DFT results

crystal & space group & case & method & remark & result & measured \\
\hline
VMnGa$_{5}$ & Cmmm, orthorhombic & - & PBEsol & - & direction-averaged CLTE (PBEsol, full QHA, T = 300 K) 14.6 ×10⁻⁶ K⁻¹; fraction of the positive contribution to thermal expansion canceled by modes with negative Grüneisen parameters at 300 K (PBEsol) 0.00 % & - \\
HoBr2F & P63/mmc & - & r²SCAN+rVV10 & 4f levels left out & calculated band gap E$_{g}$ 4.4 eV & - \\
InSiTe$_{3}$ & P-31m, trigonal & - & r²SCAN+rVV10 & without LO-TO splitting & highest-frequency Γ mode without LO–TO splitting 488 cm⁻¹ & - \\
CuMnO2 & C2/m & temperature: 300 & HSE06 & - & fraction of the scattering of heat-carrying phonons arising from four-phonon (4ph) processes in an HSE06 Boltzmann transport calculation at 300 K 13.0 %; cutoff MFP giving half of the total lattice thermal conductivity at 300 K by the BTE with the HSE06 hybrid functional 93.7 nm & - \\
Ho$_{2}$SeS$_{2}$ & Immm, orthorhombic & - & HSE06 & - & lattice thermal conductivity κ$_{a}$ at 300 K (Boltzmann transport, HSE06 hybrid functional) 7.09 W m-1 K-1; HSE06 phonon thermal conductivity in the b direction at 300 K from Boltzmann transport theory 6.85 W m-1 K-1; HSE06 κ$_{ph}$(300 K) along the crystallographic c axis from the Peierls–Boltzmann equation 3.94 W m-1 K-1; cutoff MFP giving half of the total lattice thermal conductivity at 300 K by the BTE with the HSE06 hybrid functional 70.2 nm; mean lattice contribution to the thermal conductivity at 300 K with all elements monoisotopic (Boltzmann equation, HSE06) 6.00 W m-1 K-1; fraction of the scattering of heat-carrying phonons arising from four-phonon (4ph) processes in an HSE06 Boltzmann transport calculation at 300 K 12.9 % & - \\
Mn$_{2}$FeTaO$_{6}$ & R3, rhombohedral & temperature: 300 & r2SCAN & - & Γ$_{4ph}$/Γ$_{total}$ of heat-carrying phonons at 300 K (r2SCAN, BTE) 6.5 %; MFP below which phonons contribute 50% of κ$_{lat}$ at 300 K (r²SCAN, BTE) 54.0 nm & - \\
Y$_{2}$O$_{2}$(O$_{2}$) & C2/m, monoclinic & (001) surface plane & r2SCAN & - & surface energy per unit area 1.1 J/m² & - \\
Te$_{3}$SeO$_{8}$ & P-1, triclinic & wavelength: 532 & HSE06 with independent particles, at long wavelengths & - & static refractive index (HSE06, independent-particle approximation) 2.11; Δn(ω→0) (IPA on HSE06 bands) 0.067 & - \\
bixbyite indium(III) oxide & - & - & HSE06 & - & calculated minimum direct band gap 2.65 eV & optical gap 3.75 eV (cubic bixbyite) \\
HoTiFe$_{8}$Co$_{3}$ & Imm2, orthorhombic & - & r2SCAN & - & mean atomic volume 13 Å³/atom & - \\
LiPF$_{6}$·3H$_{2}$O & P6$_{3}$mc, hexagonal & - & r²SCAN+rVV10 & - & mean atomic volume 9 Å³/atom & - \\
sylvanite (AgAuTe$_{4}$) & - & - & r²SCAN+rVV10 & - & visible light transmittance of a film 200 nm thick 0.00 %; plasmonic quality factor −ε$_{1}$/ε$_{2}$ at 555 nm 0.07; reflectance at 555 nm 56 %; ΔR between polarizations at 555 nm 12 points & - \\